Simulation summary

| Formula | Space group | Case | Functional | Remark | Result |
|---|---|---|---|---|---|
| SnMgAs₂ | Pna2₁ | lattice fixed to that of MgGeAs₂ | DFT-HSE06 | - | average distance from each atom to its closest neighbor 2.516 Å; mean Sn-site bond distance (CN = 4) 2.536 Å |
| HfGe2 | Fddd | on the lattice of TiGe2 | DFT-r2SCAN | - | average distance from each atom to its closest neighbor 2.612 Å; mean Hf-site bond distance (CN = 10) 2.789 Å |
| Al5P4As | I-4m2 | -3.6% uniaxial strain along [100], other dimensions held | DFT-r2SCAN | - | average distance from each atom to its closest neighbor 2.345 Å; distance from arsenic to the closest atom in its first coordination shell 2.395 Å; longest As bond length in the first coordination shell 2.412 Å |
| alpha-Ti | - | sheared by +4.5% between the [11-20] and [1-100] axes | DFT-r2SCAN | - | average distance from each atom to its closest neighbor 2.851 Å; distance from titanium to the closest atom in its first coordination shell 2.851 Å; longest Ti bond length in the first coordination shell 2.994 Å |
| BaSrLaRuO6 | R3 | +3% uniaxial strain along [11-20], other dimensions held | DFT-HSE06 | not the ground state | average distance from each atom to its closest neighbor 2.136 Å; distance from ruthenium to the closest atom in its first coordination shell 1.951 Å; longest Ru bond length in the first coordination shell 1.973 Å |
| Ag₂Zr₂Ca | I4/mmm | lattice fixed to that of CaZr₂Pt₂ | DFT-r2SCAN | - | average distance from each atom to its closest neighbor 2.777 Å; mean Ag-site bond distance (CN = 5) 2.679 Å |
| CuFeBa₄O₆ | C2/m | - | DFT-r2SCAN | doubtful: two programs disagree under PBEsol | average distance from each atom to its closest neighbor 2.119 Å; unit-cell edge length b 12.77 Å; mean Fe-site bond distance (CN = 4) 1.841 Å |
| Rb₂SCl₆ | Fm-3m | lattice fixed to that of Rb₂SeCl₆ | DFT-r2SCAN | - | average distance from each atom to its closest neighbor 2.611 Å; mean S-site bond distance (CN = 6) 2.338 Å |
| SeO2 | P42/mbc | +2.25% shear strain between [110] and [001] | r2SCAN+D3(BJ) | - | average distance from each atom to its closest neighbor 1.687 Å; distance from selenium to the closest atom in its first coordination shell 1.629 Å; longest Se bond length in the first coordination shell 1.806 Å |
| AuFe₄Zr | F-43m | -1.5% equibiaxial strain in (001), other strain components zero | DFT-r2SCAN | - | average distance from each atom to its closest neighbor 2.560 Å; distance from gold to the closest atom in its first coordination shell 2.854 Å; longest Au bond length in the first coordination shell 2.990 Å |
| B2 FeCo | Pm-3m | +2.4% equibiaxial strain in (110), other strain components zero | DFT-r2SCAN | - | average distance from each atom to its closest neighbor 2.477 Å; distance from cobalt to the closest atom in its first coordination shell 2.477 Å; longest Co bond length in the first coordination shell 2.517 Å |